Simulation summary

With GAM, we obtain for the (100) surface of lutetium bismuth oxide LuBiO₃ (space group Pnma, no. 62) (12.2 Å slab) (remark: doubtful: it includes the strain energy of another functional's geometry) a surface energy of 0.8 J m⁻². Calculations on the (110) surface of Sc-Cu-Al compound ScCu₂Al (space group Fm-3m, no. 225) (6.5 Å slab) with rVV10 (remark: doubtful: it includes the strain energy of another functional's geometry) yield a surface energy of 1.6 J m⁻². Calculations on the (001) surface of Sr-Mg-Ag compound SrMg₂Ag (space group Cmcm, no. 63) (12.6 Å slab) with DFT (PBEsol) yield a surface energy of 0.8 J m⁻². With r2SCAN meta-GGA, we obtain for the (100) surface of Mn-Zn-Ga compound Mn₅ZnGa₂ (space group I4/mmm, no. 139) (7.5 Å slab) (remark: doubtful) a surface energy of 1.3 J m⁻². Calculations on a Sr₂SbBr(101) slab (space group I4₁/amd, no. 141) (17.5 Å slab) with DFT-LDA (remark: doubtful: it includes the strain energy of another functional's geometry) yield a surface energy of 0.4 J m⁻². With r2SCAN meta-GGA, we obtain for the (010) surface of Au3Ag4 (space group Immm) (8.2 Å film) a surface energy of 1.1 J m⁻². With HSE06 hybrid DFT, we obtain for the (110) surface of Y-Pt-Zn compound Y₅PtZn₄ (space group P4/mmm, no. 123) (5.0 Å slab) (remark: doubtful: it includes the strain energy of another functional's geometry) a surface energy of 1.2 J m⁻². With OFR2, we obtain for the (110) surface of Th-Au-In compound ThAu₂In (space group Fm-3m, no. 225) (12.5 Å slab) (remark: doubtful: it includes the strain energy of another functional's geometry) a surface energy of 1.1 J m⁻².